We ran LDA on La2Co3AuSi4 in P-4m2 and found that its ρ is 7.909 g/cm³, its mean distance to the closest neighbouring atom is 2.498 Å, its a-axis length is 4.013 Å, its lattice parameter c is 9.962 Å and its mean distance between the cobalt site and the 4 closest atoms is 2.324 Å.

When CrTiCP in No. 6 is calculated with PBEsol, the ρ is 5.279 g/cm³, the mean distance to the closest neighbouring atom is 2.098 Å, the a-axis length is 5.209 Å, the b lattice parameter is 2.997 Å, the lattice parameter c is 6.015 Å and the β angle of the conventional unit cell is 106.8 deg.

As measured, InAs (P63mc) has a = 4.274 Å (wurtzite). As measured, InAs (F-43m) has a density of 5.66 g/cm³ (300 K). We ran LDA on wurtzite indium monoarsenide in No. 186 and found that its ρ is 5.758 g/cm³, its mean distance to the closest neighbouring atom is 2.608 Å, its a-axis length is 4.252 Å, its lattice parameter c is 6.991 Å and its mean distance between the arsenic site and the 4 closest atoms is 2.610 Å.

When In$_5$ScN$_6$ in No. 157 is calculated with LDA, the ρ is 6.534 g/cm³, the mean distance to the closest neighbouring atom is 2.112 Å, the a-axis length is 6.062 Å, the lattice parameter c is 5.615 Å and the mean distance between the scandium site and the 4 closest atoms is 2.079 Å.

When ZrPbSi$_3$Ge$_5$ in No. 1 is calculated with PBEsol, the ρ is 5.895 g/cm³, the mean distance to the closest neighbouring atom is 2.498 Å, the a-axis length is 5.506 Å, the b lattice parameter is 6.401 Å, the lattice parameter c is 6.644 Å and the mean distance between the zirconium site and the 4 closest atoms is 2.730 Å.

When Ti$_2$ZrVSe$_8$ in No. 164 is calculated with rVV10, the ρ is 5.250 g/cm³, the mean distance to the closest neighbouring atom is 2.609 Å, the a-axis length is 3.620 Å, the lattice parameter c is 24.24 Å and the mean distance between the titanium site and the 6 closest atoms is 2.592 Å.

When Sn$_3$Si$_4$Ge$_7$ in No. 160 (ordering with R3m symmetry, 43% of pairs unlike) is calculated with PBEsol, the ρ is 4.783 g/cm³, the mean distance to the closest neighbouring atom is 2.446 Å, the a-axis length is 4.087 Å and the lattice parameter c is 70.32 Å.

When spinel MgRh2O4 in Fd-3m (-2% uniaxial strain along [001]) is calculated with PBEsol, the ρ is 6.335 g/cm³, the mean distance to the closest neighbouring atom is 2.013 Å, the shortest O–neighbor distance in the first coordination shell is 2.003 Å, the longest O–neighbour distance in the first coordination sphere is 2.043 Å and the strain averaged over the two transverse directions is 0.806 %.

Experimentally, ScAlO3 (perovskite, Pnma) has a density of 4.28 g/cm³. When scandium orthoaluminate in No. 140 is calculated with PBEsol, the ρ is 4.267 g/cm³, the mean distance to the closest neighbouring atom is 1.909 Å, the a-axis length is 5.105 Å, the lattice parameter c is 7.164 Å and the mean distance between the scandium site and the 8 closest atoms is 2.367 Å.

We ran r²SCAN on BAl3N4 in Cm and found that its ρ is 3.333 g/cm³, its mean distance to the closest neighbouring atom is 1.721 Å, its a-axis length is 9.583 Å, its b lattice parameter is 5.954 Å, its lattice parameter c is 7.038 Å and its β angle of the conventional unit cell is 132.8 deg.

When Au$_2$CdSnO$_4$ in No. 99 is calculated with rVV10, the ρ is 8.770 g/cm³, the mean distance to the closest neighbouring atom is 2.220 Å, the a-axis length is 4.307 Å, the lattice parameter c is 7.033 Å and the mean distance between the gold site and the 4 closest atoms is 2.191 Å.

When Hf$_3$RuN$_2$ in No. 9 is calculated with PBE, the ρ is 12.97 g/cm³, the mean distance to the closest neighbouring atom is 2.167 Å, the a-axis length is 6.263 Å, the b lattice parameter is 10.90 Å, the lattice parameter c is 5.840 Å and the β angle of the conventional unit cell is 121.4 deg.

We ran PBEsol on Cu$_2$NCl in No. 5 and found that its ρ is 4.587 g/cm³, its mean distance to the closest neighbouring atom is 1.932 Å, its a-axis length is 4.975 Å, its b lattice parameter is 5.033 Å, its lattice parameter c is 5.364 Å and its β angle of the conventional unit cell is 107.9 deg.

Experimentally, Li2O (Fm-3m) has a density of 2013 kg/m³ (298 K) and a = 4.628 Å (antifluorite). When Li2O in Fm-3m is calculated with PBE, the ρ is 2.001 g/cm³, the mean distance to the closest neighbouring atom is 2.005 Å, the a-axis length is 4.629 Å and the mean distance between the oxygen site and the 8 closest atoms is 2.005 Å.

When PbZn5Se3Te3 in P3m1 is calculated with PBEsol, the ρ is 5.891 g/cm³, the mean distance to the closest neighbouring atom is 2.552 Å, the a-axis length is 4.127 Å, the lattice parameter c is 22.05 Å and the mean distance between the lead site and the 4 closest atoms is 3.098 Å.

In the lab, La2Si2O7 (monoclinic, P21/c) shows a density of 4.85 g/cm³. When lanthanum pyrosilicate in No. 36 is calculated with PBEsol, the ρ is 5.956 g/cm³, the mean distance to the closest neighbouring atom is 1.845 Å, the a-axis length is 3.614 Å, the b lattice parameter is 24.62 Å, the lattice parameter c is 5.590 Å and the avg. 1NN shell distance (Si site) is 1.830 Å.